Formula, System, Functional, Result
"second transition state in the aqueous cleavage of the Si-C bond of Si(OH)3-CH2OH (a cluster model of a low-k film, as made or after a plasma) by HF", "3 further explicit waters, etchant at 1 mol/L, associative path; at this point: Si-C breaks and 4 H transfers", ωB97M-V/SMD//B3LYP-D4, Si-C Wiberg bond order (bond to the leaving group) 0.41; intrinsic atomic orbital charge on the central Si 1.87 e; intrinsic atomic orbital charge on the leaving C -0.44 e
first transition state in the aqueous cleavage of the Si-C bond of Si(OH)3-CH2SiH3 (a cluster model of SiC or SiCO) by HF, "no further explicit waters, etchant at 1 mol/L, associative path; at this point: Si-F forms and H transfer", ωB97M-V/SMD//B3LYP-D4, Si-C Wiberg bond order (bond to the leaving group) 0.81; intrinsic atomic orbital charge on the central Si 1.84 e; intrinsic atomic orbital charge on the leaving C -1.12 e; Si-F Wiberg bond order (forming bond) 0.20